r2SCAN meta-GGA predicts that MnLa6Ge2S14 [P3, #143] (at 300 K) has a lattice contribution to the thermal conductivity parallel to a of 1.7 W m-1 K-1, a b-axis lattice thermal conductivity of 1.7 W m-1 K-1 and a lattice thermal conductivity κ_l in the c direction of 2.2 W m-1 K-1.

r²SCAN+U predicts that NiSnB2O6 [R-3, #148] (at 600 K) has a lattice contribution to the thermal conductivity parallel to a of 8.6 W m-1 K-1, a b-axis lattice thermal conductivity of 8.6 W m-1 K-1 and a lattice thermal conductivity κ_l in the c direction of 6.8 W m-1 K-1.

r2SCAN meta-GGA predicts that Y2SrO4 [Cmcm, #63] (at 600 K) has a lattice contribution to the thermal conductivity parallel to a of 5.4 W m-1 K-1, a b-axis lattice thermal conductivity of 3.6 W m-1 K-1 and a lattice thermal conductivity κ_l in the c direction of 3.0 W m-1 K-1.

r²SCAN+U predicts that NiPtB2O6 [R-3, #148] (at 600 K) has a lattice contribution to the thermal conductivity parallel to a of 16 W m-1 K-1, a b-axis lattice thermal conductivity of 16 W m-1 K-1 and a lattice thermal conductivity κ_l in the c direction of 9.0 W m-1 K-1.

r²SCAN+rVV10 gives VSb2Se4 [C2/m, #12] (at 600 K) a b-axis lattice thermal conductivity of 1.9 W m-1 K-1.

r²SCAN+rVV10 gives SnIn2ZnAs4 [I-42m, #121] (at 600 K) a lattice heat conductivity of 7.3 W m-1 K-1, an isotopically pure κ_ph of 7.3 W m-1 K-1, a lattice thermal conductivity at a grain size of 100 nm of 3.5 W m-1 K-1, a lattice contribution to the thermal diffusivity of 4.7 mm²/s, a heat capacity at constant volume (C_v) of 1.54 MJ/(m³ K) and an anharmonic phonon linewidth as a percentage of phonon frequency (weighted by heat capacity) of 2.8.

r²SCAN+U gives Zn2Mo3O8 [P63mc] (at 300 K) a lattice heat conductivity of 10 W m-1 K-1, an isotopically pure κ_ph of 10 W m-1 K-1, a lattice thermal conductivity at a grain size of 100 nm of 5.5 W m-1 K-1, a lattice contribution to the thermal diffusivity of 3.6 mm²/s, a heat capacity at constant volume (C_v) of 2.79 MJ/(m³ K) and an anharmonic phonon linewidth as a percentage of phonon frequency (weighted by heat capacity) of 1.3.

r2SCAN meta-GGA gives AlGa3P4 [P-43m, #215] (at 300 K) a lattice heat conductivity of 59 W m-1 K-1, an isotopically pure κ_ph of 61 W m-1 K-1, a lattice thermal conductivity at a grain size of 100 nm of 13 W m-1 K-1, a lattice contribution to the thermal diffusivity of 34 mm²/s, a heat capacity at constant volume (C_v) of 1.75 MJ/(m³ K) and an anharmonic phonon linewidth as a percentage of phonon frequency (weighted by heat capacity) of 0.56.

r2SCAN meta-GGA predicts that Ru2MgO6 [P-31m, #162] (at 600 K) has a lattice heat conductivity of 2.5 W m-1 K-1, an isotopically pure κ_ph of 2.5 W m-1 K-1, a lattice thermal conductivity at a grain size of 100 nm of 2.2 W m-1 K-1, a lattice contribution to the thermal diffusivity of 0.71 mm²/s, a heat capacity at constant volume (C_v) of 3.50 MJ/(m³ K) and an anharmonic phonon linewidth as a percentage of phonon frequency (weighted by heat capacity) of 5.9.

r2SCAN meta-GGA gives Nd2MgTiO6 [P21/c] (at 300 K) a lattice contribution to the thermal conductivity parallel to a of 5.9 W m-1 K-1, a b-axis lattice thermal conductivity of 4.7 W m-1 K-1 and a lattice thermal conductivity κ_l in the c direction of 6.2 W m-1 K-1.

r2SCAN meta-GGA predicts that BaSi2P2 [P42mc, #105] (at 300 K) has a lattice heat conductivity of 3.4 W m-1 K-1, an isotopically pure κ_ph of 3.4 W m-1 K-1, a lattice thermal conductivity at a grain size of 100 nm of 1.6 W m-1 K-1, a lattice contribution to the thermal diffusivity of 2.2 mm²/s, a heat capacity at constant volume (C_v) of 1.52 MJ/(m³ K) and an anharmonic phonon linewidth as a percentage of phonon frequency (weighted by heat capacity) of 1.2.

r²SCAN+rVV10 predicts that VBSe3 [R-3, #148] (at 600 K) (remark: metallic, and in good metals electrons carry most of the heat; the lattice part leaves out scattering by electrons, so may be too high) has a lattice heat conductivity of 3.2 W m-1 K-1, an isotopically pure κ_ph of 3.3 W m-1 K-1, a lattice thermal conductivity at a grain size of 100 nm of 2.6 W m-1 K-1, a lattice contribution to the thermal diffusivity of 1.5 mm²/s, a heat capacity at constant volume (C_v) of 2.12 MJ/(m³ K) and an anharmonic phonon linewidth as a percentage of phonon frequency (weighted by heat capacity) of 2.7.

r2SCAN meta-GGA gives RbAuI4O12 [C2, #5] (at 600 K) a lattice contribution to the thermal conductivity parallel to a of 0.78 W m-1 K-1, a b-axis lattice thermal conductivity of 0.40 W m-1 K-1 and a lattice thermal conductivity κ_l in the c direction of 0.83 W m-1 K-1.

r²SCAN+rVV10 predicts that AmKSe4 [P4/nbm, #125] (at 300 K) has a lattice contribution to the thermal conductivity parallel to a of 2.4 W m-1 K-1, a b-axis lattice thermal conductivity of 2.4 W m-1 K-1 and a lattice thermal conductivity κ_l in the c direction of 0.88 W m-1 K-1.

r2SCAN meta-GGA gives monoclinic Mo2ZrO8 [C2/c, #15] (at 300 K) a lattice heat conductivity of 2.3 W m-1 K-1, an isotopically pure κ_ph of 2.3 W m-1 K-1, a lattice thermal conductivity at a grain size of 100 nm of 1.9 W m-1 K-1, a lattice contribution to the thermal diffusivity of 0.99 mm²/s, a heat capacity at constant volume (C_v) of 2.30 MJ/(m³ K) and an anharmonic phonon linewidth as a percentage of phonon frequency (weighted by heat capacity) of 2.9.

r²SCAN+rVV10 predicts that Mg2MnSe3 [Imm2] (at 300 K) has a lattice heat conductivity of 14 W m-1 K-1, an isotopically pure κ_ph of 15 W m-1 K-1, a lattice thermal conductivity at a grain size of 100 nm of 6.5 W m-1 K-1, a lattice contribution to the thermal diffusivity of 9.5 mm²/s, a heat capacity at constant volume (C_v) of 1.50 MJ/(m³ K) and an anharmonic phonon linewidth as a percentage of phonon frequency (weighted by heat capacity) of 0.98.